Simulation summary

A15 Mo$_3$Ge, rhodium atom occupying a molybdenum lattice site, 1 in 24
functional: PBEsol
substitution energy: 0.71 eV

Y$_3$AlC$_3$ in Pmma, gallium atom occupying an aluminum lattice site, 1 in 4
functional: r2SCAN+SOC
remark: doubtful: it includes the strain energy of another functional's geometry
substitution energy: -0.15 eV

Y$_3$MoC$_3$ in Cmcm, neutral molybdenum vacancy, 28-atom cell, from the pure elements
functional: PET-OMAD-S (machine-learned potential)
defect formation energy: 5.31 eV

In$_2$SnSe in I-42d, (110) surface plane, 4.5 Å film
functional: HSE06
theoretical smallest direct gap: 1.791 eV

Nb$_4$SnC$_2$S in P-6m2, (11-20) surface plane, 6.5 Å film
functional: r2SCAN+SOC
remark: doubtful: it includes the strain energy of another functional's geometry
surface energy: 2.08 J/m2

NbNi$_4$ in Imma, (001) surface plane, 6.1 Å film
functional: PBEsol
theoretical band gap: 0.00 eV

Ca$_2$IrAgC in P4/mmm, platinum atom occupying a silver lattice site, 1 in 6
functional: HSE06
density of states within about 0.4 eV of the Fermi level: 0.267 states/eV per atom

LiBi in P4/mmm, (110) surface, 16.5 Å film
functional: optB86b-vdW
density of states within about 0.2 eV of the Fermi level: 0.297 states/eV per atom